Computed values

According to PBEsol, intermetallic Pt3Au2Cu (100) (C2/m) (17.0 Å thick film) has a DOS near EF (about ±0.2 eV) of 0.605 states/eV per atom.